[LDA] TaW3Se7Te (space group P3m1): density of states within about 0.4 eV of the Fermi level = 0.250 states/eV per atom
[r²SCAN-L] AgNa₃Cl₃Br (space group Pm-3m, No. 221): mean electron effective mass = 0.36 m_e
[HSE06] MnTi₄ (space group I4/m, No. 87): volume = 15.6 Å³/atom
[HSE06] SrZnAs (space group C2/m): mean distance from the As site to its 3 nearest neighbours = 2.664 Å
[r2SCAN] NaK₅O₂Po (space group P4/mmm, No. 123): volume = 32.0 Å³/atom
[SevenNet-l3i5 (machine-learned potential)] BaMg2AgZn (space group I4mm): volume = 26.6 Å³/atom
[r2SCAN] CoLa₂Ge (space group R3m, No. 160), on the lattice of La2CoSi: density of states within about 0.2 eV of the Fermi level = 0.981 states/eV per atom, mean Fermi velocity = 2.463 10⁵ m/s
[PBEsol] Zr4C3N (space group P4/mmm): volume = 12.5 Å³/atom
[LDA] MnCo2Pb (space group Fm-3m): lowest optical phonon at the zone centre (negative if imaginary) = 192.4 cm⁻¹
[DD-r²SCANH] AlKC₂O₆ (space group R-3, No. 148): calculated smallest direct gap = 9.738 eV
[HSE06] InCuSc₂ (space group P4/mmm, No. 123): volume = 19.9 Å³/atom
[GLLB-SC] ZnSiN₂ (space group R-3m, No. 166), +0.5% uniaxial strain along [0001]: calculated band gap = 3.95 eV